| crystal | functional | remark | relative energy of the surface-bond-cleaving geometry versus the lowest-lying intact geometry [eV] |
|---|---|---|---|
| a 6-atom Mo cluster on Si(111), with one CH3 on each top Si atom | r2SCAN+rVV10 | this method missed its lab check; reactions weren't searched for, so a lower one may exist | -0.58 |
| a 3-atom Ti cluster on α-cristobalite SiO2(101) with 4.9 single silanols per nm² | r2SCAN+rVV10 | this method missed its lab check; reactions weren't searched for, so a lower one may exist | -5.13 |